First-principles data

crystal & space group & theory & result \\
\hline
Mn2NiPd5 & I4/mmm, tetragonal & r2SCAN & μ_Mn 4.10 μ_B; μ_Ni 0.94 μ_B \\
UOs4P12 & Im-3, cubic & r2SCAN & μ_U 2.16 μ_B; μ_Os -0.03 μ_B \\